| Formula | Symmetry | Case | Method | Remark | Stress along the uniaxial loading direction (positive for tension) [GPa] |
|---|---|---|---|---|---|
| Pb$_{2}$HfTiO$_{6}$ | Fm$\bar{3}$m | +2.4% [110] uniaxial strain, lateral dimensions fixed | DFT-r2SCAN | - | 5.836 |
| Co$_{3}$Pt$_{2}$Pd | P4/mmm | uniaxially strained by -0.8% along [110] | SevenNet-l3i5 (machine-learned potential) | - | -0.927 |
| CuIn3As2Se2 | P-4m2 | -1.5% uniaxial strain along [110] | DFT-PBEsol | doubtful | -0.519 |
| rock-salt tin antimonide | - | uniaxially strained by +1% along [111] | DFT-PBE | doubtful | 0.196 |
| PdNiSi2 | P21 | -0.75% uniaxial strain along [001] | DFT-PBEsol | doubtful | -0.483 |
| stannite-type copper manganese tin sulfide | - | uniaxially strained by +0.75% along [100] | DFT-PBE | doubtful | 0.390 |
| CoNiSi4 | R-3m | -1.5% uniaxial strain along [0001] | DFT-PBEsol | doubtful | -4.312 |
| bismuth antimonide | P2$_{1}$/m | uniaxially strained by -2% along [001] | DFT-PBE | - | -1.589 |
| GeSi2 | C2/m | +3.6% uniaxial strain along [100], other dimensions held | DFT-PBEsol | - | 5.880 |
| Cu$_{2}$InAlO$_{4}$ | R$\bar{3}$m | uniaxially strained by +2% along [0001] | DFT-PBEsol | doubtful | 7.568 |
| WMoO6 | P21 | +1.5% uniaxial strain along [100] | DFT-r2SCAN | - | 1.301 |
| MgCdIn$_{4}$O$_{8}$ | F$\bar{4}$3m | -3% [110] uniaxial strain, lateral dimensions fixed | DFT-PBEsol | - | -6.855 |